wurtzite aluminium nitride (space group P6<sub>3</sub>mc, No. 186), cobalt at the aluminum position (CoAl), total magnetization (μB): 4 for q = 0, 3 for q = -1 | DFT-HSE06 (remark: such values missed their lab check) | free-to-bound emission linewidth at 0 K (electron capture in charge state 0): 0.56 eV | PL FWHM (0 K, hole capture, initial charge -1): 0.56 eV